{"formula": "tetragonal Ti2NbN3", "sg": "No. 139", "case": "tungsten incorporated on the niobium sublattice, substitution level 1/5", "xc": "DFT-PBEsol", "substitution energy [eV]": 2.2}